Computed values

PBEsol predicts that Ti4InSiC2 [P-6m2, No. 187] has a near-Fermi-level density of states (DOS, window half-width ≈ 0.2 eV) of 0.396 states/eV per atom, a Hill-averaged shear modulus G_H of 115.0 GPa, a Young's modulus E in the Hill approximation of 276.9 GPa, an elastic stiffness constant C11 of 309.6 GPa, an elastic stiffness constant C12 of 77.86 GPa and an elastic stiffness constant C13 of 82.53 GPa.

PBEsol gives PbFe2Cl6 [P-31m, No. 162] (keeping the PbMn2Cl6 lattice) a near-Fermi-level density of states (DOS, window half-width ≈ 0.2 eV) of 1.098 states/eV per atom, an electron spin polarization in an energy window around E_F of -100 % and a maximum local spin moment of 3.487 μ_B.

PBEsol gives SrYMg4Pt2 [Amm2, No. 38] ([100] axis strained uniaxially by +2%) a near-Fermi-level density of states (DOS, window half-width ≈ 0.2 eV) of 0.558 states/eV per atom, an energy relative to the unstrained structure of 1.628 meV atom⁻¹ and a uniaxial stress σ (positive in tension) of 1.138 GPa.

GAM predicts that Sn4HgSe5 [I4/mmm] has a near-Fermi-level density of states (DOS, window half-width ≈ 0.2 eV) of 0.300 states/eV per atom.

HISS+SOC gives WCo3Si5 [I-4m2] (+1.6% biaxial strain in the (001) plane, other dimensions held) a near-Fermi-level density of states (DOS, window half-width ≈ 0.2 eV) of 0.204 states/eV per atom.

HSE03 gives LaCoAl6 [P4/mmm] a near-Fermi-level density of states (DOS, window half-width ≈ 0.2 eV) of 0.372 states/eV per atom, a Hill-averaged shear modulus G_H of 55.40 GPa, a Young's modulus E in the Hill approximation of 138.1 GPa, an elastic stiffness constant C11 of 157.6 GPa, an elastic stiffness constant C12 of 57.05 GPa and an elastic stiffness constant C13 of 55.38 GPa.

vdW-DF-C09 gives TaPCl [Cm, No. 8] a near-Fermi-level density of states (DOS, window half-width ≈ 0.2 eV) of 0.369 states/eV per atom.

PBEsol predicts that Pd4CuIn5 [P3m1, No. 156] has a near-Fermi-level density of states (DOS, window half-width ≈ 0.2 eV) of 0.425 states/eV per atom.

PBEsol gives Sn3InN [Pm-3m, No. 221] a near-Fermi-level density of states (DOS, window half-width ≈ 0.2 eV) of 0.506 states/eV per atom.

LDA gives TiPdGe [P-6m2, No. 187] a near-Fermi-level density of states (DOS, window half-width ≈ 0.2 eV) of 0.573 states/eV per atom and an average v_F of 3.421 10⁵ m/s.

HSE06 predicts that SrCu2SnSb2 [P-3m1, No. 164] has a near-Fermi-level density of states (DOS, window half-width ≈ 0.2 eV) of 0.073 states/eV per atom, a Hill-averaged shear modulus G_H of 26.52 GPa, a Young's modulus E in the Hill approximation of 68.05 GPa, an elastic stiffness constant C11 of 105.9 GPa, an elastic stiffness constant C12 of 47.19 GPa and an elastic stiffness constant C13 of 35.00 GPa.

LAK gives AlB2-type niobium diboride [P6/mmm, No. 191] (sheared by +4.5% between the [11-20] and [0001] axes) a near-Fermi-level density of states (DOS, window half-width ≈ 0.2 eV) of 0.351 states/eV per atom, an average v_F of 8.047 10⁵ m/s, an energy relative to the unstrained structure of 12.86 meV atom⁻¹ and a shear stress σ_s of 9.370 GPa.